Ta2K3PO9 (P-3m1)
functional: GW (G0W0@HSE06)
calculated min. direct gap: 4.525 eV

Na4H4TeS3 (Cm)
functional: r²SCAN+D3(BJ)
calculated min. direct gap: 1.108 eV

Sr2TeI2 (P-3m1), -1% biaxial strain in the (0001) plane
functional: DFT (LDA)
calculated min. direct gap: 2.965 eV

2H-SnS2 (P-3m1), at 4.5 GPa
functional: HSE06+D3(BJ)
calculated min. direct gap: 2.783 eV
experiment: SnS2 (CdI2 type (C6), P-3m1) at ambient pressure: smallest direct gap = 2.88 eV (direct transition, optical absorption)

SnPbGe4S2Te4 (Cm), -1.5% biaxial strain in the (001) plane
functional: GLLB-SC
calculated min. direct gap: 0.931 eV

AlGaPSb (P-4m2), at 1.5 GPa
functional: DFT-HSE06
calculated min. direct gap: 1.057 eV

Ge2BiSbSe5 (Cm), +1% uniaxial strain along [100], other dimensions held
functional: optB86b-vdW
calculated min. direct gap: 0.361 eV

ordered Hf0.75Zr0.25O2 (P2/m)
functional: HSE12
calculated min. direct gap: 5.919 eV

MgAs2 (I4122)
functional: DFT-PBEsol
calculated min. direct gap: 0.720 eV

15R-ZnS (R3m), -0.8% biaxial strain in the (0001) plane
functional: DFT-r2SCAN
calculated min. direct gap: 2.774 eV
experiment: unstrained ZnS (zincblende, F-43m): band gap = 3.68 eV (300 K)

Li2H4O2BrI (Pmm2), +1% uniaxial strain along [001]
functional: DFT (LDA)
calculated min. direct gap: 3.819 eV

CuAu-ordered InAgSe2
functional: B1WC
calculated min. direct gap: 0.680 eV
experiment: InAgSe2 (I-42d): band gap = 1.18 eV